DFT results

Ge₆Lu₄Ru₇ (space group Im-3m)
functional: PBE
net magnetization: 0.00 μB per atom

AlB2-type NbB2 (space group P6/mmm)
functional: r2SCAN
net magnetization: 0.00 μB per atom